Computed values

| Formula | Case | Method | Remark | Result |
|---|---|---|---|---|
| amorphous indium gallium zinc oxide with an atomic ratio of In:Ga:Zn = 3:1:1 | O atom (bonded to 2 In and 1 Ga; 3.60 Å from the defect) at an O vacancy holding one H (charge +1; as H on metal; the missing O was bonded to 2 In and 2 Zn; nearest metals Zn at 1.7 Å, Zn at 1.8 Å, In at 2.5 Å, In at 2.7 Å and Zn at 3.6 Å) | LAK on r2SCAN geometries | such values missed their lab check; a learned potential made the glass | C_Q (e²qQ/h) of ¹⁷O 5.64 MHz |
| amorphous InZnO_x (In/Zn = 1/5) | O atom (bonded to 4 Zn at 1.95 to 2.06 Å), non-defective cell, melt-quench realization 5 | DFT (r2SCAN) | such values missed their lab check; a learned potential made the glass | C_Q (e²qQ/h) of ¹⁷O -2.92 MHz; EFG asymmetry parameter η 0.74 |
| amorphous Ga-Zn oxide (Ga:Zn = 2:1) | O atom (of a hydroxyl; neighbours Ga at 1.85 Å (which has 4 O), Ga at 1.87 Å (4 O); H at 1.053 Å; 1.05 Å from the defect) at interstitial H (charge +1; as a hydroxyl; nearest metals Ga at 2.2 Å, Ga at 2.4 Å, Ga at 2.6 Å, Ga at 3.1 Å and Zn at 3.3 Å) | HSE06 on r2SCAN geometries | such values missed their lab check; a learned potential made the glass | C_Q (e²qQ/h) of ¹⁷O 5.13 MHz; EFG asymmetry parameter η 0.36 |
| Ga2O3 in the amorphous phase | O atom (neighbours Ga at 1.83 Å (which has 4 O), Ga at 1.93 Å (5 O), Ga at 1.97 Å (4 O); 3.03 Å from the defect) at an O vacancy (charge 0; the missing O was bonded to 3 Ga; nearest metals Ga at 1.4 Å, Ga at 1.7 Å, Ga at 2.3 Å, Ga at 3.3 Å and Ga at 3.4 Å) | HSE06 on r2SCAN geometries | such values missed their lab check; a learned potential made the glass; includes a lasting rearrangement of the glass | C_Q (e²qQ/h) of ¹⁷O 5.83 MHz; EFG asymmetry parameter η 0.32 |
| amorphous indium gallium zinc oxide with an atomic ratio of In:Ga:Zn = 1:2:1 | O atom (bonded to 1 In, 1 Ga and 1 Zn at 1.81 to 2.11 Å) (the lower in coupling of 2 such), non-defective cell, melt-quench realization 7 | DFT (r2SCAN) | such values missed their lab check; a learned potential made the glass | C_Q (e²qQ/h) of ¹⁷O -3.63 MHz; EFG asymmetry parameter η 0.50 |
| amorphous Ga-Zn oxide (Ga:Zn = 5:1) | O atom (bonded to 3 Ga; 2.88 Å from the defect) at an O vacancy holding two H (charge +2; as one H on metal and a hydroxyl; the missing O was bonded to 2 Ga and 1 Zn; nearest metals Ga at 1.8 Å, Ga at 2.1 Å, Zn at 2.5 Å, Ga at 2.9 Å and Ga at 3.1 Å) | LAK on r2SCAN geometries | such values missed their lab check; a learned potential made the glass | C_Q (e²qQ/h) of ¹⁷O 5.47 MHz |
| amorphous In2O3 | O atom (bonded to 4 In; 2.75 Å from the defect) at an O vacancy holding one H (charge +1; as H on metal; the missing O was bonded to 4 In; nearest metals In at 2.1 Å, In at 2.1 Å, In at 2.4 Å, In at 2.5 Å and In at 3.5 Å) | HSE06 on r2SCAN geometries | such values missed their lab check; a learned potential made the glass | C_Q (e²qQ/h) of ¹⁷O -2.06 MHz |
| amorphous indium gallium zinc oxide with an atomic ratio of In:Ga:Zn = 2:3:1 | O atom (bonded to 1 In and 3 Ga; 3.99 Å from the defect) at an O vacancy (charge +2; the missing O was bonded to 2 In and 2 Ga; nearest metals Ga at 2.2 Å, In at 2.4 Å, In at 2.5 Å, Ga at 3.0 Å and Ga at 3.3 Å) | HSE06 on r2SCAN geometries | such values missed their lab check; a learned potential made the glass | C_Q (e²qQ/h) of ¹⁷O 3.08 MHz |
| amorphous GaZnO_x (Ga/Zn = 1/2) | O atom (bonded to 2 Ga and 2 Zn; 3.26 Å from the defect) at interstitial H (charge -1; as a hydroxyl; nearest metals Ga at 2.4 Å, Ga at 2.6 Å, Zn at 2.6 Å, Zn at 2.8 Å and Zn at 3.0 Å) | LAK on r2SCAN geometries | such values missed their lab check; a learned potential made the glass; metals trap two of the electrons, and in HSE06 such forms are almost never as stable as charge +1; the sign means little, as η is near 1 | C_Q (e²qQ/h) of ¹⁷O -1.34 MHz |
| low-density a-InGaZnO4 (ρ = 5.53 g/cm³) | O atom (bonded to 3 In; 2.94 Å from the defect) at an O vacancy holding two H (charge 0; as two H on metals; the missing O was bonded to 3 In and 1 Ga; nearest metals Ga at 1.9 Å, In at 2.3 Å, In at 2.4 Å, In at 2.8 Å and Zn at 3.3 Å) | DFT (r2SCAN) | such values missed their lab check; a learned potential made the glass; includes a lasting rearrangement of the glass | C_Q (e²qQ/h) of ¹⁷O 5.54 MHz; EFG asymmetry parameter η 0.68 |
| amorphous indium gallium zinc oxide with an atomic ratio of In:Ga:Zn = 2:1:2 | O atom (bonded to 3 In and 1 Zn; 3.06 Å from the defect) at an O vacancy holding one H (charge +1; as H on metal; the missing O was bonded to 2 In and 1 Zn; nearest metals In at 2.0 Å, Zn at 2.1 Å, In at 2.1 Å, Zn at 2.9 Å and Ga at 3.6 Å) | HSE06 on r2SCAN geometries | such values missed their lab check; a learned potential made the glass | C_Q (e²qQ/h) of ¹⁷O -1.34 MHz |
| amorphous indium gallium zinc oxide with an atomic ratio of In:Ga:Zn = 5:1:3 | O atom (bonded to 2 In and 2 Zn; 3.23 Å from the defect) at an O vacancy (charge 0; the missing O was bonded to 1 In, 1 Ga and 1 Zn; nearest metals Ga at 1.4 Å, Zn at 1.6 Å, In at 2.1 Å, Zn at 3.3 Å and Zn at 3.4 Å) | LAK on r2SCAN geometries | such values missed their lab check; a learned potential made the glass | C_Q (e²qQ/h) of ¹⁷O -1.50 MHz |
| amorphous InGaO_x (In/Ga = 1/1) | O atom (bonded to 1 In and 2 Ga; 2.71 Å from the defect) at an O vacancy holding one H (charge -1; as H on metal; the missing O was bonded to 1 In and 2 Ga; nearest metals Ga at 1.6 Å, Ga at 1.6 Å, In at 2.3 Å, In at 3.4 Å and Ga at 3.6 Å) | LAK on r2SCAN geometries | such values missed their lab check; a learned potential made the glass; metals trap two of the electrons, and in HSE06 such forms are almost never as stable as charge +1 | C_Q (e²qQ/h) of ¹⁷O 3.65 MHz |
| amorphous indium gallium zinc oxide with an atomic ratio of In:Ga:Zn = 3:1:2 | O atom (bonded to 2 In and 2 Zn; 2.61 Å from the defect) (the lower in coupling of 2 such) at interstitial H (charge -1; as H on metal; nearest metals In at 1.9 Å, In at 2.0 Å, Zn at 2.3 Å, Zn at 2.8 Å and In at 3.2 Å) | HSE06 on r2SCAN geometries | such values missed their lab check; a learned potential made the glass; usually not the lowest form at this charge | C_Q (e²qQ/h) of ¹⁷O -2.08 MHz |
| amorphous GaZnO_x (Ga/Zn = 1/1) | O atom (bonded to 2 Ga and 1 Zn; 2.86 Å from the defect) at interstitial H (charge -1; as H on metal; nearest metals Zn at 1.7 Å, Zn at 1.8 Å, Ga at 3.0 Å, Ga at 3.1 Å and Ga at 3.1 Å) | LAK on r2SCAN geometries | such values missed their lab check; a learned potential made the glass; usually not the lowest form at this charge | C_Q (e²qQ/h) of ¹⁷O 5.19 MHz |
| amorphous InZnO_x (In/Zn = 5/1) | O atom (bonded to 3 In; 3.30 Å from the defect) at interstitial H (charge +1; as a hydroxyl; nearest metals In at 2.7 Å, Zn at 2.7 Å, In at 2.8 Å, In at 2.9 Å and In at 3.2 Å) | HSE06 on r2SCAN geometries | such values missed their lab check; a learned potential made the glass; includes a lasting rearrangement of the glass | C_Q (e²qQ/h) of ¹⁷O 5.11 MHz |